Computed values

Compound, Symmetry, Case, Functional, Remark, "Transverse ordinary magnetoresistance Δρ/ρ_0 (three-axis mean, B × mean free path = 100 T·nm) [%]", "Transverse ordinary magnetoresistance Δρ/ρ_0 (three-axis mean, B × mean free path = 1000 T·nm) [%]", "Orbital Δρ/ρ (B ∥ I, three-axis average, Bℓ = 100 T nm) [%]", "Orbital Δρ/ρ (B ∥ I, three-axis average, Bℓ = 1000 T nm) [%]"
orthorhombic Ca2MgPt2, "Immm, No. 71", "r²SCAN geometry, a < b < c setting", LAK + Boltzmann transport with a constant mean free path, not checked against measurements, 1.0, 29, 0.47, 10
A15 Nb3Os, -, structure optimized with r2SCAN, HSE06 + Boltzmann transport with a constant mean free path, not checked against measurements, 1.3, 48, 0.76, 16
tetragonal LuPt2Si2, "I4/mmm, No. 139", structure optimized with r2SCAN, HSE06 + Boltzmann transport with a constant mean free path, not checked against measurements, 0.89, 32, 0.34, 11
orthorhombic CaIrIn4, "Pmma, No. 51", "r2SCAN-relaxed structure, b < c < a", LAK + Boltzmann transport with a constant mean free path, not checked against measurements, 1.3, 41, 0.42, 8.1
orthorhombic NiPdTe, "Pnma, No. 62", "r2SCAN-relaxed structure, b < c < a", HSE06 + Boltzmann transport with a constant mean free path, not checked against measurements, 2.7, 51, 1.9, 32
Mg3Sn, P63/mmc, r2SCAN structure, PBEsol + Boltzmann transport with a constant mean free path, not checked against measurements, 3.3, 81, 1.5, 25
orthorhombic Ir2Si, "Pnma, No. 62", "r²SCAN geometry, b < a < c setting", LAK + Boltzmann transport with a constant mean free path, not checked against measurements, 1.5, 39, 0.81, 21
tetragonal Zr2Ni2Sn, "P42/mnm, No. 136", structure optimized with r2SCAN, HSE06 + Boltzmann transport with a constant mean free path, not checked against measurements, 3.8, 93, 1.3, 20
Zintl phase NaTl, -, structure optimized with r2SCAN, LAK + Boltzmann transport with a constant mean free path, not checked against measurements; the lattice has imaginary phonons at 295 K in one or more functionals, 3.2, 89, 2.2, 40
body-centered cubic Mg, -, structure optimized with r2SCAN, r²SCAN + Boltzmann transport with a constant mean free path, not checked against measurements; the lattice has imaginary phonons at 295 K in one or more functionals, 1.2, 37, 0.84, 23
blue gold (AuIn2), -, structure optimized with r2SCAN, r²SCAN + Boltzmann transport with a constant mean free path, not checked against measurements, 1.0, 31, 0.63, 17
A15 Mo3Sn, Pm-3n, r2SCAN structure, LAK + Boltzmann transport with a constant mean free path, not checked against measurements, 1.5, 31, 0.26, 3.1
antifluorite Rh2P, -, structure optimized with r2SCAN, r²SCAN+SOC + Boltzmann transport with a constant mean free path, not checked against measurements, 0.26, 13, 0.060, 1.9
orthorhombic Lu2Ni2Al, "Immm, No. 71", "r²SCAN geometry, a < b < c setting", HSE06 + Boltzmann transport with a constant mean free path, not checked against measurements, 1.8, 45, 0.83, 19
tetragonal BaMgSi, "P4/nmm, No. 129", structure optimized with r2SCAN, HSE06 + Boltzmann transport with a constant mean free path, "not checked against measurements; its Fermi surface is small, so slight doping could change this greatly", 3.1, 99, 0.80, 5.6
PbPt2O4, P-1, "r2SCAN structure, axes a < b < c", PBEsol + Boltzmann transport with a constant mean free path, not checked against measurements, 1.9, 46, 0.89, 21
cubic Sc3TlB, "Pm-3m, No. 221", structure optimized with r2SCAN, r²SCAN + Boltzmann transport with a constant mean free path, not checked against measurements, 0.37, 11, 0.12, 3.9
monoclinic Ni5Ge3, "C2/c, No. 15", "crystal structure from r²SCAN, lattice constants ordered c < b < a", r²SCAN+SOC + Boltzmann transport with a constant mean free path, not checked against measurements, 3.9, 87, 2.0, 35
TaPd, P4/nmm, r2SCAN structure, PBEsol + Boltzmann transport with a constant mean free path, not checked against measurements, 0.64, 26, 0.24, 11
orthorhombic CaAuAl, "Pnma, No. 62", "r²SCAN geometry, b < a < c setting", r²SCAN+SOC + Boltzmann transport with a constant mean free path, not checked against measurements, 2.2, 52, 0.65, 15
monoclinic NbTe2, "C2/m, No. 12", "r2SCAN-relaxed structure, b < c < a", HSE06 + Boltzmann transport with a constant mean free path, "not checked against measurements; without dispersion, so weakly bound layers or chains may lie too far apart", 3.1, 62, 2.2, 36
monoclinic CuNbTe2, "P21/m, No. 11", "r²SCAN geometry, b < a < c setting", r²SCAN + Boltzmann transport with a constant mean free path, not checked against measurements, 2.0, 55, 0.98, 23
hexagonal Ba5Ga5Pb, "P-6m2, No. 187", structure optimized with r2SCAN, HSE06 + Boltzmann transport with a constant mean free path, not checked against measurements, 1.6, 43, 0.58, 9.6
orthorhombic CaPtSb, "Pnma, No. 62", "r²SCAN geometry, b < a < c setting", r²SCAN+SOC + Boltzmann transport with a constant mean free path, not checked against measurements, 2.9, 68, 0.71, 15
B2 ScCu, "Pm-3m, No. 221", structure optimized with r2SCAN, HSE06 + Boltzmann transport with a constant mean free path, not checked against measurements, 0.93, 20, 0.36, 6.9
LaZn4, Cmcm, "r2SCAN structure, axes c < a < b", LAK + Boltzmann transport with a constant mean free path, not checked against measurements, 2.7, 52, 1.3, 18
MoSi2-type TaNi2, -, structure optimized with r2SCAN, r²SCAN+SOC + Boltzmann transport with a constant mean free path, not checked against measurements; the lattice has imaginary phonons at 295 K in one or more functionals, 0.27, 17, 0.14, 8.3
rhombohedral La2Zn17, "R-3m, No. 166", structure optimized with r2SCAN, r²SCAN + Boltzmann transport with a constant mean free path, not checked against measurements, 4.1, 100, 2.1, 28
Pt5TlP, P4/mmm, r2SCAN structure, PBEsol + Boltzmann transport with a constant mean free path, not checked against measurements, 1.2, 41, 0.40, 11
orthorhombic YNiGe2, "Cmcm, No. 63", "r²SCAN meta-GGA geometry, axes labelled b, c, a from longest to shortest", r²SCAN+SOC + Boltzmann transport with a constant mean free path, not checked against measurements, 2.1, 50, 0.88, 16
orthorhombic PdSn3, "Cmce, No. 64", "r2SCAN-relaxed structure, b < c < a", HSE06 + Boltzmann transport with a constant mean free path, not checked against measurements, 5.0, 85, 2.6, 30
rutile NbO2, "P42/mnm, No. 136", structure optimized with r2SCAN, PBEsol + Boltzmann transport with a constant mean free path, not checked against measurements; the lattice has imaginary phonons at 295 K in one or more functionals, 0.18, 9.9, 0.12, 6.0